We ran r²SCAN on an O vacancy holding one H in amorphous InGaZnO4 (cooled at 3 K/ps) (charge 0, with H bonded to Zn at 1.57 Å, Zn at 1.80 Å, and 2.19 Å from the nearest O) (remark: a learned potential made the glass) and found that its net charge on H by Bader partitioning is -0.43 e.

When the surface reaction cyclo[C(CCH₃)CCHCHCH](ads) → cyclo[C(CCH₂)CCHCHCH](ads) + H(ads) on NiAl(110) with mixed Al/Ni termination is calculated with harmonic transition-state theory on optB88-vdW//rev-vdW-DF2 (remark: the same calculation in rev-vdW-DF2 missed its lab check on barriers), the log10 k_fwd (s⁻¹) at 200 °C is 6.5, the log10 k_fwd (s⁻¹) at 300 °C is 7.6, the log10 k_fwd (s⁻¹) at 400 °C is 8.4 and the common logarithm of the rate constant of the back reaction in s⁻¹ per site, at 300 °C and unit coverages is 7.9.

We ran LC-ωPBE-D3(BJ)/SMD//B3LYP-D4 with no outer waters and a literature proton hydration energy on the acid dissociation C₅H₆N⁺ ⇌ C₅H₅N + H⁺ in water (ligand, in any protonation state: pyridine) (remark: the same calculation in ωB97M-V/SMD missed its lab check; the method's mean absolute error on like measurements is 3.8 log units) and found that its pK_a at 25 °C is 6.4.

When Te-substitutional Cl in freestanding ML 2H-WTe₂ is calculated with rev-vdW-DF2 (remark: depends on the cell's size; a carrier spreads over the cell; such values missed their lab check), the transition level ε(1+/0) measured from the VBM is 0.77 eV, the transition level ε(1+/0) measured down from the CBM is 0.32 eV, the (+1/0) charge transition level relative to the vacuum level is -4.12 eV, the transition level ε(0/1-) measured from the VBM is 0.95 eV, the transition level ε(0/1-) measured down from the CBM is 0.14 eV and the (0/-1) charge transition level relative to the vacuum level is -3.94 eV.

We ran r2SCAN+rVV10//PBE0-D3(BJ) on the gas-phase reaction CH3CH(CH3)NH2 → CH3CHNH2 + CH3 and found that its reaction enthalpy at 298 K is 309.9 kJ/mol.

We ran r²SCAN on the surface vacancy on fcc Cu(331) (ideal, unreconstructed surface) (remark: not checked against measurements) and found that its harmonic TST attempt frequency for the [-110] hop is 7.2 THz and its absolute value of the imaginary vibrational frequency at the transition state, along [-110] is 2.4 THz.

We ran r2SCAN+rVV10 on the etch step (*O)3Si(OH) + H2O(g) → (*O)2Si(OH)2 + *OH (H2O breaking the Si-O back bond) on OH-covered amorphous SiO₂ (4.1 nm⁻²) (1.45 nm² cell, Si site starting with 1.59, 1.61, 1.64 and 1.65 Å bonds to O) (remark: not checked against measurements; one patch of a glass that a learned potential made; one site of one small amorphous model; the surface is metastable, as it has a lower form) and found that its energy of adsorption before the reaction step (negative if bound) is -0.75 eV, its reaction energy with the separated reactants as the zero of energy is -1.12 eV and its minimum ΔE_rxn over the sites sampled (separated reactants → product) is -1.27 eV.

We ran RPBE on the Al vacancy on Al/Sc-terminated L12 Al3Sc(111) (ideal cut) (remark: the same calculation in r2SCAN missed its lab check on pure metals' adatoms) and found that its migration barrier is 1.14 eV and its ΔEf + ΔEm for diffusive transport, stoichiometric crystal at 300 °C is 2.11 eV.

We ran scalar-relativistic r2SCAN on a pair of neutral B and Au atoms in vacuum (lowest electronic state found, unrestricted calculation) and found that its expectation value of the S² operator with the atoms 0.5 Å apart is 2.02, its expectation value of the S² operator with the atoms 0.6 Å apart is 2.04, its expectation value of the S² operator with the atoms 0.7 Å apart is 0.00, its expectation value of the S² operator with the atoms 0.8 Å apart is 0.00, its expectation value of the S² operator with the atoms 0.9 Å apart is 0.00 and its expectation value of the S² operator with the atoms 1 Å apart is 0.00.

When the etch step HBr(g) → Br (on 1 Ga) + H (on 1 O) (HBr splitting its H-Br bond, starting over Ga and O) on fluorinated β-Ga2O3(010), with 2.9 terminal F and 8.7 bridging F per nm² (simulation cell of 1.37 nm²) is calculated with rev-vdW-DF2//r2SCAN+rVV10 (remark: not checked against measurements; the surface is metastable, as it has a lower form), the Ea (from the adsorbed state) is 0.47 eV, the relative TS energy (separated reactants = 0) is -0.18 eV and the reverse barrier is 0.48 eV.

We ran r2SCAN-D4//ωB97X-D3(BJ) (ωB97X-V for some structures) on an intermediate minimum on the potential energy surface for the gas-phase ligand exchange NiCl₂ + Al(CH₃)₃ → Ni(CH₃)Cl + Al(CH₃)₂Cl (triplet state, old and new bonds both present) (remark: not checked against measurements) and found that its relative enthalpy at 298 K (vs. separated reactants) is -154.2 kJ/mol.

When the gas-phase dissociative electron attachment e⁻ + MoO2Cl2(OH2) → MoOCl2(OH2) + O⁻ is calculated with r2SCAN-D4//ωB97X-D3(BJ) (remark: not checked against measurements), the thermodynamic threshold energy at 0 K is 4.49 eV.

We ran r²SCAN on wurtzite GaN doped with 16.7% La on the cation sites ((0001) film biaxially strained by -3%, one Ga₄₀La₈N₄₈ SQS, P reversal in 48 f.u., lowest path found, path unconstrained) (remark: not checked against measurements) and found that its polarisation switching barrier is 70.3 meV per formula unit.

We ran BEEF-vdW on rev-vdW-DF2 geometries on an ordered monolayer of the carboxylic acid C5H10O2 (R-COOH → RCOO* + H*, R = butyl, H* on a surface anion) on pristine m-HfO₂(-111) (Γ = 4.58 molecules nm⁻², 2/cell) (remark: not checked against measurements) and found that its SAM formation energy per molecule vs the unfunctionalized surface and gas-phase precursor (negative if exothermic) is -1.82 eV.

When substitutional F at the O site in a-InGaZnO with In:Ga:Zn = 2:1:3 (threefold O site in the pristine host, with Ga at 1.78 Å and Zn at 1.88 and 1.97 Å) is calculated with DD-PBE0 (remark: a learned potential made the glass; not checked against measurements; one site in one model), the incorporation energy of ½F₂ into the O vacancy (initial charge 0, final charge +1, Fermi energy at the CBM, negative if exothermic) is -3.92 eV and the incorporation energy of ½F₂ into the O vacancy (initial charge +2, final charge +1, Fermi energy at the CBM, negative if exothermic) is -4.89 eV.

We ran ωB97M-V/SMD//B3LYP-D4 with no outer waters on aqueous [CrF3(H2O)3] (octahedral, quartet) (remark: a structure keeps a stray imaginary mode) and found that its energy of the highest occupied molecular orbital is -10.216 eV, its orbital energy of the possibly diffuse LUMO is 0.575 eV, its solvation energy ΔE_solv in implicit solvent is -183.1 kJ/mol and its electric dipole moment (μ) is 9.14 D.

We ran r2SCAN with HSE06 band edges on the Siᵢ defect in ferroelectric LiTaO₃ (remark: a lower state may be missing; the guest may have taken a host atom's site; a charge may not be stable; the host's gap is unsure) and found that its transition level ε(4+/2+) measured from the VBM is 4.23 eV and its transition level ε(4+/2+) measured down from the CBM is 1.21 eV.

When wurtzite Zn₀.₆₇Mg₀.₃₃O doped with 8.33% Sr on the cation sites (fully relaxed Zn₂₈Mg₁₆Sr₄O₄₈ supercell, one special quasi-random structure) is calculated with r2SCAN+rVV10, the average Bader charge per Zn atom is 1.27 e, the average Bader charge per Mg atom is 1.73 e, the average Bader charge per Sr atom is 1.53 e and the average Bader charge per O atom is -1.44 e.

When the electron-capture-induced dissociation of vapor-phase Al(OH) into OH and Al⁻ is calculated with CCSD(T)//ωB97X-D3(BJ) (remark: not checked against measurements), the thermodynamic threshold energy at 0 K is 5.19 eV.

We ran HSE06 on Y on Cu's site in Cu2O in Pn-3m (with the pure elements as reservoirs) (remark: a hybrid suits this metal reservoir poorly; not checked against measurements) and found that its defect formation energy with EF halfway between the VBM and CBM is -2.57 eV, its most stable charge state with the Fermi level at midgap is 2 e, its formation energy at the VBM for charge state +2 is -4.61 eV and its formation energy at the VBM for charge state +1 is -3.35 eV.

When an O atom (bonded to 2 Ga and 1 Zn; 2.93 Å from the defect) at an O vacancy (charge 0; the missing O was bonded to 2 Ga and 2 Zn; nearest metals Ga at 1.4 Å, Ga at 1.6 Å, Zn at 2.3 Å, Zn at 2.8 Å and Zn at 2.9 Å) in amorphous Ga-Zn oxide (Ga:Zn = 1:1) is calculated with HSE06 on r2SCAN geometries (remark: such values missed their lab check; a learned potential made the glass), the nuclear quadrupole coupling constant C_Q of ¹⁷O is 5.86 MHz.

We ran rev-vdW-DF2 on the methanol/Ta(110) adsorption system with a clean substrate surface (coverage 0.81 per nm², reacted: split into CH3O (on Ta) and H (on Ta), 1 O-H bond opened) (remark: the same calculation in r2SCAN+rVV10 missed its lab check; other products may be lower) and found that its adsorption energy of the reacted state relative to the gas-phase molecule (negative if exothermic) is -3.28 eV.

When gaseous Al(NMe2) is calculated with ωB97M-V//PBE0-D3(BJ), the ground-state spin multiplicity is 1.

When a Pca2_1 ZrO₂ (010) slab in vacuum (6 cation layers) (bulk spontaneous polarization along [001], 1×2 surface supercell, clean faces) is calculated with r2SCAN+rVV10 (remark: not checked against measurements), the surface energy per unit area (mean of both faces) is 2.08 J/m2, the ΔE_tot w.r.t. the bulk P21/c phase is 613.6 meV per cation, the energy of the parent bulk crystal relative to the bulk monoclinic (P21/c) phase is 34.8 meV per cation and the absolute vacuum-level difference between the two surfaces is 0.71 eV.

We ran a collision-limit estimate on PBE0-D3(BJ) on the gas-phase reaction Ru(cod)(CO)3 → Ru(cod)(CO)2 + CO (cod: 1,5-cyclooctadiene) (remark: not checked against measurements) and found that its upper limit of log10 k∞ (k∞ in s⁻¹) at 200 °C is 1.4, its upper limit of log10 k∞ (k∞ in s⁻¹) at 300 °C is 4.3 and its upper limit of log10 k∞ (k∞ in s⁻¹) at 400 °C is 6.3.

When an isolated pair of neutral V and Pt atoms (lowest electronic state found, relative to the separate atoms) is calculated with scalar-relativistic PBE0 (remark: not checked against measurements), the interaction energy at a separation of 0.3 Å is 9974.5 eV, the interaction energy at a separation of 0.35 Å is 6655.6 eV, the interaction energy at a separation of 0.4 Å is 4540.4 eV, the interaction energy at a separation of 0.45 Å is 3182.8 eV, the interaction energy at a separation of 0.5 Å is 2295.8 eV and the interaction energy at a separation of 0.6 Å is 1262.8 eV.

We ran ωB97M-V//ωB97X-D3(BJ) on the gas-phase dissociation EtOH⁺ → OEt + H⁺ (parent molecule: ethanol) (remark: not checked against measurements; a structure keeps a stray imaginary mode) and found that its D(0 K) is 7.60 eV.

We ran DD-PBE0 on self-trapped holes (a peroxide at charge +2) in amorphous In-Ga-Zn oxide (In:Ga:Zn = 1:3:2) (on atoms within a few Å of an O site at the top of the valence band, originally bonded to Zn at 1.89 Å, Zn at 1.98 Å, In at 2.04 Å) (remark: a learned potential made the glass; not checked against measurements, and a related check on crystals missed; a single hole may be bound too weakly; one site in one model) and found that its effective Hubbard correlation energy U of the defect is 0.03 eV.

When the O_Ge defect in ordered Ge₀.₂₅Si₀.₇₅ in P-4m2 (alloy with ordered site occupancies) is calculated with r²SCAN, the nearest-neighbour O–Si distance, charge state 0 is 1.68 Å, the displacement of O from the lattice site in charge state 0 is 1.17 Å, the nearest-neighbour O–Si distance, charge state -1 is 1.68 Å and the displacement of O from the lattice site in charge state -1 is 1.23 Å.

We ran HSE06 on r2SCAN geometries on a Zn atom (bonded to 4 O; 3.93 Å from the defect) at interstitial H (charge -1; as H on metal; nearest metals Zn at 1.6 Å, Zn at 1.9 Å, In at 2.9 Å, Zn at 3.0 Å and Zn at 3.0 Å) in non-crystalline In-Zn oxide of metal composition In:Zn = 1:3 (remark: such values missed their lab check; a learned potential made the glass; usually not the lowest form at this charge; the sign means little, as η is near 1) and found that its ⁶⁷Zn quadrupole coupling constant (C_Q) is 22.2 MHz.

We ran ωB97M-V//ωB97X-D3(BJ) on the gas-phase dissociation CH2=CMeCOOMe⁻ → CH3C(CH2)C(O)OCH2⁻ + H (parent molecule: methyl methacrylate) (remark: not checked against measurements; the ion is at best metastable) and found that its D(0 K) is 3.44 eV.

We ran r2SCAN+rVV10//rev-vdW-DF2 on the reaction O2* → 2 O* on Ir(111) precovered with 1.2 (MeCp) per nm² (in-plane cell area 1.61 nm²) (remark: the same calculation in rev-vdW-DF2 missed its lab check on clean surfaces' barriers) and found that its energy barrier for the surface reaction from the adsorbed initial state is 0.17 eV and its activation energy of the reverse reaction from the separately adsorbed products is 2.63 eV.